Computed values

At the GGA-PBE level, calcium manganese cobalt oxide (Ca2MnCoO6) (P4/mmm, No. 123) shows a DOS near EF (about ±0.2 eV) of 0.569 states/eV per atom, a spin polarization P close to the Fermi level of 0.35 % and a max. atomic spin moment ms of 2.382 Bohr magnetons. According to GGA-PBE, Hg3Bi2 (Pn-3m) has a DOS near EF (about ±0.2 eV) of 0.620 states/eV per atom. At the GGA-PBE level, lithium tin carbide (LiSnC3) (P4mm, No. 99) (using the LiSnO3 cell parameters) shows a DOS near EF (about ±0.2 eV) of 0.319 states/eV per atom. At the GGA-PBE level, Cr2PtSe2Te4 (P3m1, No. 156) shows a DOS near EF (about ±0.2 eV) of 0.418 states/eV per atom, a spin polarization P close to the Fermi level of 40.07 % and a max. atomic spin moment ms of 2.760 Bohr magnetons. At the SCAN level, CHfNW (R3m, No. 160) shows a DOS near EF (about ±0.2 eV) of 0.299 states/eV per atom and an average Fermi velocity of 6.610 10⁵ m/s. According to GGA-PBE, MnFe2Pd3 intermetallic (P4/mmm, No. 123) (+1.5% shear, axes [001] and [100]) has a DOS near EF (about ±0.2 eV) of 0.724 states/eV per atom, a spin polarization P close to the Fermi level of -61.33 %, a max. atomic spin moment ms of 3.799 Bohr magnetons, a strain energy of 0.873 meV per atom and a shear stress σs of 1.321 GPa. According to GGA-PBEsol, Ag2Mg2CO (R3m) (on the lattice of Na2Mg2CO) has a DOS near EF (about ±0.2 eV) of 0.284 states/eV per atom. At the GGA-PBE level, vanadium gallium silicide (V6GaSi) (Pm-3, No. 200) (-4.5% biaxial strain parallel to (001)) shows a DOS near EF (about ±0.2 eV) of 1.125 states/eV per atom. According to LDA, Cd2Hg2SeTe3 (Pmmm, No. 47) (remark: doubtful) has a DOS near EF (about ±0.2 eV) of 0.421 states/eV per atom. At the GGA-PBE level, strontium calcium vanadium oxide (SrCaVO4) (I4mm, No. 107) shows a DOS near EF (about ±0.2 eV) of 0.318 states/eV per atom, a spin polarization P close to the Fermi level of 82.97 % and a max. atomic spin moment ms of 0.621 Bohr magnetons. According to GGA-PBE, MoP (P-6m2) (+2.4% biaxial strain in the (0001) plane) has a DOS near EF (about ±0.2 eV) of 0.480 states/eV per atom, an average Fermi velocity of 5.277 10⁵ m/s, a strain energy of 18.25 meV per atom and a mean biaxial stress (tension positive) of 8.107 GPa. According to RPBE, manganese copper telluride (MnCuTe2) (P-3m1, No. 164) has a DOS near EF (about ±0.2 eV) of 0.374 states/eV per atom, an average Fermi velocity of 5.655 10⁵ m/s, a spin polarization P close to the Fermi level of 76.73 % and a max. atomic spin moment ms of 4.248 Bohr magnetons. According to vdW-DF-cx, lithium tantalum oxide (Li2TaO2) (P-3m1, No. 164) has a DOS near EF (about ±0.2 eV) of 0.178 states/eV per atom. At the PW91 level, TaW intermetallic (Cmmm, No. 65) shows a DOS near EF (about ±0.2 eV) of 0.740 states/eV per atom and an average Fermi velocity of 6.474 10⁵ m/s. At the GGA-PBE level, TaWCo6 intermetallic (P-6m2, No. 187) shows a DOS near EF (about ±0.2 eV) of 0.847 states/eV per atom, a spin polarization P close to the Fermi level of 9.72 % and a max. atomic spin moment ms of 0.386 Bohr magnetons. According to GGA-PBE, HfZrTiN3 (P3m1) (+2.25% biaxial strain in the (0001) plane) has a DOS near EF (about ±0.2 eV) of 0.354 states/eV per atom. According to r²SCAN, RuCo2Ni intermetallic (P4/mmm, No. 123) (remark: not the ground state) has a DOS near EF (about ±0.2 eV) of 1.086 states/eV per atom, an average Fermi velocity of 2.929 10⁵ m/s, a spin polarization P close to the Fermi level of -35.15 % and a max. atomic spin moment ms of 1.836 Bohr magnetons. At the LDA level, CGeSn2 (Pmm2, No. 25) shows a DOS near EF (about ±0.2 eV) of 0.456 states/eV per atom. At the GGA-PBEsol level, L12 Al3Li (+4.5% shear, axes [001] and [110]) shows a DOS near EF (about ±0.2 eV) of 0.322 states/eV per atom and an average Fermi velocity of 11.62 10⁵ m/s. At the r²SCAN level, MnP-type iridium monosilicide (Pnma, No. 62) shows a DOS near EF (about ±0.2 eV) of 0.356 states/eV per atom. At the GGA-PBEsol level, Ba3Hf3Al2 intermetallic (P-4m2, No. 115) (pressure: 6 GPa) shows a DOS near EF (about ±0.2 eV) of 1.154 states/eV per atom. According to GGA-PBEsol, La2AuAgAl6 (P4mm) (+2% uniaxial strain along [010], other dimensions held) has a DOS near EF (about ±0.2 eV) of 0.265 states/eV per atom, a strain energy of 3.588 meV per atom and a uniaxial stress (+ tensile, − compressive) of 2.792 GPa. According to LDA, an isolated sheet of HgSeSnTe (uniaxial strain of -0.75% in the sheet plane, transverse to the shortest primitive vector) (remark: doubtful: the k-mesh, or the interpolation on it, may be too coarse) has a DOS near EF (about ±0.2 eV) of 0.416 states/eV per atom. At the AM05 level, NiPb2 (Pnnm) shows a DOS near EF (about ±0.2 eV) of 0.586 states/eV per atom. According to GGA-PBE, tantalum lead sulfide (Ta2PbS6) (C2/m, No. 12) has a DOS near EF (about ±0.2 eV) of 0.244 states/eV per atom. According to GGA-PBEsol, B27 titanium monosilicide (+2.4% biaxial strain parallel to (001)) (remark: doubtful) has a DOS near EF (about ±0.2 eV) of 0.302 states/eV per atom. According to GGA-PBE, rocksalt zirconium monoarsenide (+1.5% biaxial strain in (001), no Poisson relaxation) has a DOS near EF (about ±0.2 eV) of 0.540 states/eV per atom, an average Fermi velocity of 6.914 10⁵ m/s and a mean biaxial stress (tension positive) of 4.321 GPa. According to r²SCAN+rVV10, SSnTe (P3m1, No. 156) has a DOS near EF (about ±0.2 eV) of 0.280 states/eV per atom. According to r²SCAN, ZrNbCN (P4/mmm) has a DOS near EF (about ±0.2 eV) of 0.357 states/eV per atom and an average Fermi velocity of 8.158 10⁵ m/s. At the GGA-PBE level, CoCuAl2 intermetallic (P4/mmm, No. 123) shows a DOS near EF (about ±0.2 eV) of 0.504 states/eV per atom and an average Fermi velocity of 4.240 10⁵ m/s. According to r²SCAN, O2PbSeSn (I4mm, No. 107) (pressure: 9 GPa) has a DOS near EF (about ±0.2 eV) of 0.279 states/eV per atom. According to GGA-PBEsol, FePt4Co3 intermetallic (P-4m2, No. 115) has a DOS near EF (about ±0.2 eV) of 1.108 states/eV per atom, a spin polarization P close to the Fermi level of -47.91 % and a max. atomic spin moment ms of 2.762 Bohr magnetons.